Relaxed structures from a DFT study of a regular O atom near the interface of Al2O3 on cation-terminated In0.5Ga0.5As(001)

They can include metastable forms and reference structures, such as a clean host or a free molecule. Learned potentials proposed many of the starting structures, and made any amorphous part.

A reaction's end (Al58As48Ga28H3In28O98, charge +1), relaxed in r2SCAN:
263
Lattice="11.849 0 0 0 11.7451 0 0.4268 0.5867 31.418" pbc="T T T"
In 0.451 0.119 0.05
Ga 9.256 3.058 0.141
O 7.915 10.627 0.074
Ga 2.597 3.294 0.21
In 11.458 6.623 0.283
In 6.152 0.067 0.403
In 5.92 6.191 0.437
Ga 9.017 9.338 0.822
Ga 2.923 9.213 0.881
As 7.635 1.858 1.603
As 4.179 4.733 1.686
As 10.271 4.742 1.674
As 1.65 1.692 1.831
As 1.538 7.526 1.858
As 7.549 7.631 1.869
As 10.551 10.831 1.899
As 4.441 10.69 2.002
In 5.945 3.315 3.1
Ga 9.011 0.424 3.227
In 0.053 3.255 3.165
Ga 2.997 6.149 3.327
Ga 8.877 6.089 3.277
In 0.073 9.17 3.346
Ga 3.008 0.398 3.395
In 5.986 9.094 3.401
As 4.456 1.849 4.722
As 10.298 1.879 4.729
As 1.629 4.674 4.725
As 7.51 4.673 4.723
As 10.283 7.618 4.684
As 7.646 10.644 4.685
As 4.319 7.654 4.776
As 1.691 10.6 4.803
In 6.022 0.323 6.187
In 11.887 0.352 6.184
Ga 3.038 3.257 6.195
Ga 8.92 3.263 6.216
In 5.963 6.188 6.209
In 11.898 6.185 6.186
Ga 8.956 9.125 6.16
Ga 3.015 9.138 6.269
As 1.671 1.791 7.648
As 7.583 7.675 7.634
As 10.313 10.584 7.632
As 7.592 1.783 7.683
As 4.383 4.71 7.668
As 10.302 4.72 7.656
As 1.643 7.648 7.672
As 4.417 10.604 7.665
Ga 3.032 0.318 9.116
Ga 8.964 0.295 9.122
In 11.91 3.246 9.129
In 5.991 3.256 9.147
Ga 3.021 6.177 9.117
Ga 8.953 6.201 9.104
In 5.99 9.121 9.143
In 11.889 9.122 9.132
As 4.394 1.776 10.587
As 10.334 1.75 10.591
As 1.649 4.74 10.579
As 7.606 4.743 10.579
As 4.404 7.607 10.582
As 10.322 7.623 10.596
As 1.65 10.595 10.565
As 7.607 10.575 10.59
In 6.039 0.338 12.048
Ga 3.017 3.265 12.01
Ga 8.981 3.265 12.023
Ga 2.993 9.075 11.98
Ga 8.948 9.076 12.049
In 11.923 0.288 12.097
In 6.029 6.186 12.1
In 11.924 6.179 12.107
As 4.39 10.531 13.361
As 7.627 1.846 13.498
As 1.65 1.851 13.492
As 4.403 4.684 13.495
As 10.305 10.513 13.511
As 10.353 4.666 13.558
As 7.645 7.622 13.592
As 1.659 7.679 13.557
Ga 3.069 0.298 14.746
Ga 8.989 0.326 14.898
Ga 3.047 6.152 14.935
In 5.978 9.171 14.909
In 5.962 3.223 15.013
In 11.929 3.243 15.118
Ga 9.011 6.09 15.071
In 11.8 9.019 15.078
As 1.613 10.722 16.206
As 4.507 1.482 16.321
As 7.468 10.786 16.31
As 4.495 7.584 16.38
As 10.377 1.6 16.501
As 7.645 4.56 16.527
As 1.777 4.731 16.486
As 10.381 7.452 16.683
Ga 2.899 9.072 17.407
Ga 8.765 9.128 17.495
Ga 3.083 2.922 17.609
In 6.417 6.463 17.783
In 0.437 0.492 18.018
Ga 8.889 2.841 18
O 1.533 8.014 18.149
In 6.097 0.406 18.273
In 0.5 6.2 18.298
O 7.381 8.181 18.378
O 1.642 2.129 18.566
O 7.882 1.497 18.909
O 4.355 3.337 18.926
H 9.648 3.738 19.015
O 2.821 10.031 19.09
O 8.769 10.166 19.128
O 3.402 6.032 19.506
O 4.348 0.702 19.579
Al 1.373 8.987 19.593
O 0.774 4.63 19.748
O 5.741 10.253 19.672
Al 4.609 4.842 19.769
O 6.096 5.838 19.777
Al 7.236 9.307 19.753
O 11.516 9.329 19.834
O 11.7 11.752 19.951
Al 1.189 2.959 20.052
Al 10.223 10.641 20.12
Al 4.061 10.789 20.136
Al 4.405 2.248 20.549
O 11.832 6.962 20.47
Al 8.061 1.463 20.726
O 11.504 2.496 20.79
O 6.313 2.186 20.873
Al 3.146 6.822 20.991
O 2.301 8.322 20.951
O 9.623 0.487 21.108
O 2.636 2.931 21.076
Al 0.522 5.514 21.232
O 7.236 8.211 21.184
Al 6.241 6.712 21.345
Al 11.041 8.341 21.334
O 4.8 4.02 21.355
O 9.628 9.561 21.433
O 8.608 3.087 21.479
Al 11.463 0.845 21.623
O 3.233 10.611 21.803
Al 10.339 3.279 21.91
Al 6.746 3.673 21.878
O 7.386 11.899 21.882
O 2.179 5.664 21.992
O 4.599 6.935 21.991
O 4.345 1.199 22.142
O 11.023 4.896 22.208
O 6.98 5.422 22.323
O 1.291 0.91 22.368
Al 3.121 4.073 22.422
O 9.93 7.383 22.459
Al 8.525 8.544 22.485
O 0.373 9.043 22.522
Al 2.192 9.244 22.476
Al 6.028 1.072 22.562
Al 9.015 11.455 22.779
Al 2.921 12.112 22.788
O 10.896 11.438 23.049
O 11.055 2.295 23.213
O 6.56 2.677 23.329
Al 10.346 6.011 23.453
O 1.649 3.734 23.593
O 2.914 8.086 23.644
O 4.201 4.747 23.685
O 8.566 9.941 23.674
Al 1.09 2.045 23.769
Al 3.842 6.55 23.786
O 7.623 7.652 23.812
Al 11.837 10.206 23.82
O 8.859 1.143 23.916
Al 7.372 5.939 23.993
O 1.814 10.311 24.086
O 9.023 5.127 24.182
O 2.844 1.285 24.33
O 6.196 12.172 24.334
O 11.799 6.338 24.434
Al 7.354 1.747 24.57
Al 1.232 5.081 24.721
Al 10.359 1.611 24.836
O 5.275 6.765 24.788
Al 8.191 8.898 25.084
Al 2.43 8.964 25.108
O 12.135 1.407 25.203
Al 5.083 4.701 25.242
O 6.859 4.775 25.216
O 11.044 9.509 25.232
O 2.674 5.906 25.275
O 6.372 9.489 25.399
O 9.484 7.518 25.54
Al 8.593 4.089 25.638
O 10.274 3.289 25.74
Al 11.436 7.735 25.695
Al 3.738 1.463 25.849
Al 6.093 11.187 25.803
Al 5.403 8.118 25.93
O 7.855 2.486 26.044
O 4.666 3.037 25.951
O 1.272 8.28 26.221
O 3.744 8.741 26.246
O 9.785 12.179 26.217
O 1.066 4.267 26.297
O 4.603 11.789 26.504
O 8.614 9.636 26.698
Al 10.307 10.454 26.687
Al 0.781 0.994 26.807
Al 11.45 3.605 27.046
Al 2.647 5.074 27.023
O 4.578 5.338 26.953
Al 9.401 6.617 27.042
O 2.43 1.458 27.091
O 11.163 6.553 27.055
O 6.572 7.439 27.147
O 12.118 11.127 27.059
O 8.785 4.984 27.185
O 6.977 11.996 27.156
Al 8.496 1.194 27.298
Al 2.601 8.058 27.602
Al 4.893 3.63 27.723
O 11.595 2.017 27.849
O 1.926 6.411 28.003
Al 7.633 8.796 28.025
O 3.132 3.768 28.203
Al 5.614 6.291 28.193
O 10.836 9.396 28.215
Al 5.439 12.053 28.307
O 4.948 2.051 28.448
O 4.166 7.529 28.427
O 6.059 9.711 28.414
O 8.851 2.555 28.496
O 6.336 4.564 28.492
Al 12.112 6.158 28.455
O 8.873 7.38 28.489
Al 8.072 4.111 28.575
O 11.741 4.441 28.649
Al 12.219 10.374 28.619
Al 3.116 1.906 28.721
O 1.961 9.482 28.715
O 9.276 11.95 28.745
O 3.733 11.856 29.11
Al 10.565 1.351 29.178
Al 5.175 8.585 29.397
Al 9.989 8.438 29.462
O 8.424 9.445 29.518
O 11.377 7.088 29.708
Al 8.089 11.121 29.739
O 11.762 11.734 29.713
O 6.149 7.136 29.84
Al 3.022 10.458 29.768
O 6.543 12.002 29.788
O 1.78 2.101 29.913
Al 0.663 3.483 29.953
H 9.099 5.611 30.101
O 8.732 4.717 30.189
O 10.952 2.591 30.553
O 4.191 9.375 30.601
H 4.173 3.362 30.717
O 1.447 4.636 31.013
O 10.459 8.804 31.18
O 2.151 10.797 31.256

A reaction's end (Al58As48Ga28H3In28O98, charge +1), relaxed in HSE06:
263
Lattice="11.849 0 0 0 11.7451 0 0.4268 0.5867 31.418" pbc="T T T"
In 6.497 5.672 0.035
In 0.551 0.055 0.125
O 7.853 10.556 0.132
Ga 2.613 3.336 0.226
In 11.43 6.661 0.24
In 6.093 11.727 0.499
Ga 8.957 9.245 0.844
Ga 2.959 9.129 0.875
H 9.438 4.098 1.189
As 7.659 1.823 1.48
As 4.364 4.766 1.489
As 1.714 1.682 1.842
As 1.548 7.463 1.835
As 7.544 7.458 1.795
As 10.573 10.745 1.842
As 10.443 4.938 1.947
As 4.43 10.588 2.07
In 5.951 3.305 3.001
Ga 9.054 0.386 3.13
In 0.121 3.181 3.229
Ga 3.115 6.086 3.205
In 6.035 8.96 3.345
In 0.121 9.135 3.33
Ga 3.045 0.37 3.424
Ga 8.921 6.205 3.401
As 7.673 10.59 4.603
As 4.528 1.837 4.696
As 10.295 1.825 4.704
As 7.529 4.636 4.68
As 1.727 4.657 4.682
As 4.349 7.589 4.75
As 10.349 7.671 4.772
As 1.705 10.575 4.805
In 6.071 0.272 6.132
In 11.897 0.324 6.177
Ga 3.095 3.237 6.178
Ga 8.927 3.239 6.189
In 0.124 6.148 6.164
In 5.991 6.132 6.186
Ga 3.049 9.097 6.244
Ga 8.981 9.159 6.181
As 1.693 1.773 7.618
As 10.341 4.693 7.617
As 7.596 7.653 7.606
As 4.455 10.579 7.631
As 7.607 1.746 7.658
As 4.418 4.686 7.675
As 1.676 7.623 7.67
As 10.335 10.591 7.66
Ga 3.056 0.293 9.085
Ga 8.979 0.296 9.134
In 6.018 3.219 9.132
In 11.934 3.224 9.106
Ga 3.05 6.156 9.12
Ga 8.981 6.182 9.07
In 6.01 9.093 9.121
In 11.913 9.096 9.12
As 1.667 10.579 10.549
As 10.358 1.749 10.592
As 4.409 1.753 10.572
As 1.659 4.719 10.571
As 7.625 4.724 10.555
As 4.43 7.597 10.582
As 10.34 7.604 10.58
As 7.611 10.556 10.58
In 6.044 0.317 12.037
Ga 3.029 3.243 12.002
Ga 8.994 3.258 12.018
Ga 3.007 9.063 11.976
Ga 8.959 9.059 12.035
In 11.943 0.274 12.082
In 6.05 6.162 12.083
In 11.937 6.163 12.092
As 4.397 10.524 13.365
As 1.654 1.837 13.493
As 7.624 1.832 13.487
As 4.418 4.67 13.486
As 10.318 10.505 13.496
As 10.363 4.664 13.552
As 7.65 7.606 13.583
As 1.664 7.665 13.551
Ga 3.073 0.289 14.758
Ga 8.987 0.31 14.886
Ga 3.055 6.136 14.931
In 5.985 9.156 14.896
In 5.968 3.21 15.008
In 11.928 3.239 15.106
Ga 9.019 6.084 15.069
In 11.806 9.014 15.062
As 1.602 10.717 16.212
As 4.507 1.487 16.338
As 7.459 10.776 16.305
As 4.502 7.578 16.374
As 10.359 1.611 16.49
As 7.64 4.557 16.524
As 1.772 4.718 16.488
As 10.393 7.452 16.675
Ga 2.902 9.067 17.406
Ga 8.757 9.113 17.487
Ga 3.073 2.919 17.64
In 6.41 6.451 17.789
In 0.411 0.514 17.992
Ga 8.859 2.832 18.013
O 1.535 8.012 18.152
In 6.091 0.4 18.272
In 0.508 6.2 18.294
O 7.378 8.164 18.377
O 1.616 2.133 18.584
O 7.834 1.51 18.943
O 4.344 3.336 18.954
H 9.627 3.716 19.037
O 2.834 10.033 19.085
O 8.755 10.163 19.11
O 3.371 6.017 19.512
O 4.371 0.713 19.614
Al 1.375 8.999 19.582
Al 7.229 9.297 19.741
O 5.746 10.262 19.667
O 0.724 4.628 19.759
Al 4.586 4.843 19.792
O 6.072 5.838 19.78
O 11.529 9.354 19.833
O 11.642 11.78 19.915
Al 1.167 2.966 20.07
Al 10.199 10.639 20.109
Al 4.064 10.799 20.139
O 11.814 6.97 20.457
Al 4.403 2.259 20.584
Al 8.026 1.492 20.76
O 11.493 2.505 20.845
O 6.299 2.229 20.935
O 2.296 8.333 20.939
Al 3.109 6.817 20.988
O 9.587 0.499 21.118
O 2.617 2.93 21.084
Al 0.472 5.523 21.236
O 7.212 8.214 21.183
Al 6.217 6.716 21.343
Al 11.034 8.35 21.319
O 4.764 4.036 21.382
O 9.618 9.539 21.39
O 8.592 3.107 21.518
Al 11.445 0.829 21.59
O 3.215 10.641 21.793
Al 6.75 3.7 21.932
Al 10.319 3.292 21.952
O 2.136 5.669 21.991
O 4.569 6.922 21.971
O 7.372 11.965 21.961
O 4.337 1.222 22.195
O 10.976 4.921 22.228
O 1.262 0.927 22.379
Al 3.091 4.086 22.417
O 6.948 5.453 22.359
O 9.918 7.402 22.453
Al 8.52 8.563 22.469
O 0.368 9.06 22.502
Al 2.187 9.264 22.453
Al 6.016 1.124 22.644
Al 9.004 11.521 22.812
Al 2.897 12.128 22.807
O 10.888 11.459 23.015
O 11.013 2.366 23.293
O 6.57 2.719 23.398
Al 10.285 6.043 23.472
O 1.626 3.746 23.584
O 2.919 8.109 23.607
O 8.578 9.976 23.642
O 4.168 4.749 23.697
Al 1.031 2.074 23.759
Al 3.832 6.56 23.774
O 7.634 7.705 23.821
Al 11.832 10.229 23.785
O 8.862 1.162 24.011
Al 7.258 6.015 24.046
O 1.807 10.319 24.062
O 8.96 5.2 24.251
O 6.195 0.495 24.433
O 2.817 1.264 24.367
O 11.756 6.371 24.427
Al 7.362 1.795 24.655
Al 1.197 5.124 24.671
O 5.328 6.816 24.683
Al 10.329 1.696 24.93
Al 2.416 8.958 25.071
Al 8.2 8.957 25.063
O 12.107 1.454 25.214
Al 5.052 4.629 25.223
O 6.809 4.785 25.245
O 2.622 5.974 25.204
O 11.04 9.561 25.205
O 6.379 9.567 25.384
O 9.492 7.589 25.547
Al 8.547 4.17 25.706
Al 11.416 7.771 25.687
O 10.238 3.36 25.844
Al 5.422 8.169 25.836
Al 3.739 1.445 25.872
Al 6.132 11.236 25.898
O 4.648 3.018 25.966
O 7.867 2.543 26.138
O 1.257 8.324 26.209
O 3.748 8.723 26.187
O 1.054 4.31 26.256
O 9.771 0.523 26.354
Al 10.305 10.497 26.649
O 4.631 11.819 26.584
O 8.604 9.725 26.655
Al 0.814 1.007 26.773
O 4.485 5.373 26.846
Al 2.608 5.112 26.963
O 11.141 6.566 27.042
Al 9.385 6.683 27.041
O 12.135 11.152 27.018
O 2.44 1.461 27.112
Al 11.495 3.631 27.067
O 6.546 7.49 27.066
O 8.68 5.089 27.239
O 6.997 12.065 27.27
Al 8.472 1.325 27.446
Al 2.628 8.073 27.566
Al 4.795 3.68 27.719
O 11.626 2.017 27.826
O 1.922 6.443 27.953
Al 7.631 8.876 28
Al 5.524 6.386 28.098
O 10.852 9.423 28.143
O 3.056 3.808 28.172
Al 12.115 6.187 28.429
O 8.848 7.49 28.449
O 4.156 7.571 28.426
O 6.068 9.723 28.437
Al 5.423 12.143 28.38
O 4.899 2.125 28.488
O 6.126 4.7 28.469
Al 0.456 10.295 28.512
Al 7.838 4.447 28.67
O 11.748 4.467 28.657
O 2.04 9.488 28.666
Al 3.07 1.951 28.758
O 8.439 2.792 28.791
O 9.293 12.226 28.932
Al 10.892 1.155 29.199
O 3.721 11.912 29.167
Al 9.996 8.494 29.416
Al 5.213 8.579 29.424
O 8.5 9.593 29.422
O 6.196 7.138 29.738
O 11.453 7.185 29.657
O 11.941 11.579 29.703
Al 3.055 10.468 29.774
Al 8.096 11.215 29.791
O 1.673 2.092 29.904
O 6.529 12.054 29.854
Al 0.587 3.498 30.009
O 10.852 2.53 30.407
O 8.243 4.835 30.379
Ga 9 3.076 30.642
H 4.054 3.285 30.638
O 4.218 9.384 30.594
O 1.405 4.61 31.073
O 10.417 8.788 31.145
O 2.2 10.749 31.278

A reaction's end (Al58As48Ga28H3In28O98, charge +1), relaxed in HSE06:
263
Lattice="11.849 0 0 0 11.7451 0 0.4268 0.5867 31.418" pbc="T T T"
In 0.544 0.076 0.148
O 7.872 10.601 0.109
Ga 2.571 3.315 0.226
In 11.292 6.557 0.349
In 5.95 6.234 0.424
In 6.082 11.743 0.477
Ga 8.966 9.303 0.845
Ga 2.931 9.143 0.905
As 7.629 1.864 1.438
As 10.035 4.687 1.627
As 4.176 4.783 1.642
As 1.487 7.482 1.823
As 1.619 1.754 1.876
As 7.526 7.638 1.942
As 10.56 10.792 1.864
As 4.391 10.647 2.059
In 5.957 3.367 3.015
Ga 9.041 0.456 3.139
In 11.789 3.389 3.077
Ga 8.966 6.11 3.291
Ga 2.963 6.164 3.316
In 0.095 9.152 3.338
Ga 2.988 0.427 3.412
In 5.975 9.106 3.455
As 4.489 1.886 4.677
As 10.294 1.909 4.679
As 1.601 4.67 4.697
As 7.511 4.692 4.688
As 10.291 7.671 4.721
As 7.659 10.693 4.651
As 4.302 7.647 4.785
As 1.672 10.615 4.803
In 6.028 0.351 6.158
In 11.861 0.379 6.152
Ga 3.036 3.275 6.16
Ga 8.896 3.264 6.181
In 5.958 6.177 6.19
In 11.904 6.197 6.174
Ga 8.958 9.177 6.161
Ga 3.005 9.148 6.266
As 1.662 1.803 7.616
As 10.294 4.726 7.626
As 7.571 7.69 7.607
As 4.424 10.626 7.64
As 10.312 10.625 7.638
As 7.58 1.798 7.678
As 4.375 4.72 7.659
As 1.631 7.661 7.675
Ga 3.025 0.332 9.091
Ga 8.955 0.32 9.124
In 5.98 3.27 9.134
In 11.905 3.261 9.098
Ga 3.016 6.19 9.112
Ga 8.947 6.214 9.077
In 5.985 9.132 9.118
In 11.88 9.141 9.119
As 4.387 1.786 10.575
As 10.338 1.774 10.584
As 1.637 4.746 10.568
As 7.596 4.757 10.565
As 4.407 7.625 10.574
As 10.316 7.637 10.58
As 1.644 10.61 10.554
As 7.593 10.584 10.58
In 6.027 0.346 12.031
Ga 3.008 3.271 12.001
Ga 8.975 3.281 12.011
Ga 2.989 9.088 11.971
Ga 8.939 9.086 12.036
In 11.921 0.304 12.081
In 6.025 6.198 12.085
In 11.917 6.193 12.085
As 4.386 10.546 13.361
As 1.641 1.858 13.494
As 7.614 1.851 13.486
As 4.403 4.693 13.484
As 10.351 4.684 13.546
As 1.652 7.685 13.548
As 10.305 10.528 13.498
As 7.637 7.629 13.586
Ga 3.063 0.306 14.754
Ga 8.979 0.332 14.888
Ga 3.043 6.156 14.929
In 5.974 9.179 14.894
In 5.958 3.231 14.999
In 11.92 3.261 15.1
Ga 9.009 6.099 15.065
In 11.797 9.033 15.056
As 1.6 10.726 16.213
As 4.511 1.497 16.329
As 7.462 10.784 16.309
As 4.498 7.592 16.369
As 10.361 1.629 16.489
As 7.634 4.567 16.521
As 1.773 4.727 16.487
As 10.394 7.46 16.67
Ga 2.9 9.075 17.404
Ga 8.761 9.116 17.485
Ga 3.082 2.924 17.632
In 6.404 6.461 17.781
In 0.412 0.523 17.989
Ga 8.862 2.846 18.008
O 1.546 8.01 18.159
In 6.1 0.406 18.262
In 0.507 6.203 18.289
O 7.381 8.167 18.374
O 1.633 2.13 18.581
O 7.852 1.508 18.936
O 4.355 3.332 18.952
H 9.621 3.736 19.036
O 2.843 10.03 19.091
O 8.77 10.153 19.118
O 3.398 6.017 19.52
O 4.385 0.704 19.608
Al 1.393 8.991 19.591
Al 7.238 9.294 19.742
O 5.754 10.25 19.677
O 0.755 4.625 19.755
Al 4.608 4.837 19.791
O 6.09 5.835 19.777
O 11.546 9.345 19.844
O 11.659 11.77 19.913
Al 1.189 2.962 20.066
Al 10.218 10.629 20.109
Al 4.079 10.79 20.139
O 11.835 6.964 20.463
Al 4.421 2.251 20.575
Al 8.051 1.477 20.75
O 11.514 2.495 20.832
O 6.32 2.212 20.927
O 2.317 8.327 20.949
Al 3.138 6.816 20.995
O 9.61 0.488 21.119
O 2.637 2.924 21.088
Al 0.507 5.516 21.231
O 7.235 8.203 21.181
Al 6.239 6.706 21.34
Al 11.055 8.343 21.324
O 4.79 4.025 21.38
O 9.637 9.537 21.404
O 8.615 3.093 21.511
Al 11.462 0.821 21.589
O 3.234 10.631 21.802
Al 10.343 3.281 21.939
Al 6.77 3.681 21.923
O 7.394 11.942 21.944
O 2.166 5.664 21.997
O 4.596 6.92 21.985
O 4.362 1.213 22.182
O 11.013 4.907 22.22
O 6.974 5.434 22.344
O 1.283 0.912 22.371
Al 3.118 4.077 22.42
O 9.938 7.39 22.455
Al 8.536 8.548 22.466
O 0.387 9.046 22.512
Al 2.205 9.255 22.466
Al 6.041 1.106 22.625
Al 9.021 11.493 22.801
Al 2.923 12.127 22.794
O 10.904 11.444 23.024
O 11.037 2.342 23.274
O 6.597 2.697 23.389
Al 10.328 6.026 23.458
O 1.647 3.735 23.586
O 2.935 8.096 23.623
O 8.584 9.954 23.647
Al 1.057 2.06 23.749
O 4.189 4.744 23.7
Al 3.849 6.55 23.775
O 7.641 7.676 23.813
Al 11.847 10.212 23.794
O 8.876 1.139 23.999
Al 7.321 5.976 24.02
O 1.818 10.302 24.081
O 9.003 5.162 24.212
O 6.214 0.465 24.413
O 2.844 1.268 24.351
O 11.783 6.35 24.435
Al 7.377 1.767 24.648
Al 1.228 5.104 24.683
O 5.319 6.776 24.735
Al 10.355 1.65 24.903
Al 2.43 8.945 25.087
Al 8.207 8.927 25.059
O 12.131 1.406 25.191
Al 5.076 4.679 25.24
O 6.848 4.776 25.233
O 2.651 5.95 25.234
O 11.052 9.532 25.21
O 6.385 9.522 25.391
O 9.5 7.556 25.54
Al 8.59 4.135 25.66
Al 11.435 7.746 25.693
O 10.268 3.318 25.817
Al 3.769 1.458 25.855
Al 5.421 8.137 25.878
Al 6.139 11.204 25.877
O 4.673 3.038 25.966
O 7.889 2.525 26.129
O 1.269 8.303 26.221
O 3.753 8.71 26.213
O 1.077 4.284 26.261
O 9.788 12.231 26.333
O 4.646 11.814 26.556
Al 0.844 0.967 26.749
O 8.614 9.688 26.655
Al 10.313 10.463 26.652
O 4.516 5.366 26.903
Al 11.515 3.595 27.049
Al 2.62 5.095 26.99
Al 9.403 6.672 27.043
O 12.143 11.121 27.03
O 2.462 1.449 27.087
O 11.157 6.564 27.06
O 6.538 7.471 27.128
O 8.73 5.056 27.188
O 7.014 12.033 27.24
Al 8.488 1.281 27.425
Al 2.621 8.047 27.582
Al 4.821 3.666 27.731
O 11.658 1.98 27.802
O 1.911 6.419 27.982
Al 7.624 8.861 27.998
O 3.077 3.785 28.182
Al 5.53 6.369 28.171
O 10.849 9.391 28.159
O 4.148 7.552 28.446
O 6.047 9.74 28.391
Al 5.435 12.104 28.357
O 4.92 2.099 28.476
O 6.179 4.686 28.516
Al 12.101 6.165 28.469
O 8.839 7.455 28.46
Al 0.463 10.253 28.52
Al 7.888 4.368 28.567
O 11.732 4.432 28.642
Al 3.092 1.919 28.738
O 2.046 9.459 28.686
O 8.42 2.714 28.793
O 9.325 12.176 28.899
O 3.728 11.885 29.137
Al 10.936 1.084 29.156
Al 9.982 8.471 29.439
Al 5.183 8.621 29.392
O 8.473 9.572 29.42
O 11.372 7.114 29.706
O 11.975 11.535 29.708
O 6.156 7.194 29.832
Al 3.039 10.473 29.792
Al 8.104 11.206 29.777
O 6.534 12.031 29.83
O 1.711 2.067 29.892
Al 0.61 3.461 29.974
O 8.597 4.806 30.179
H 9.231 5.512 30.332
O 10.908 2.441 30.375
Ga 9.103 2.961 30.64
O 4.217 9.395 30.607
H 4.102 3.338 30.694
O 1.401 4.6 31.018
O 10.37 8.778 31.168
O 2.206 10.78 31.295
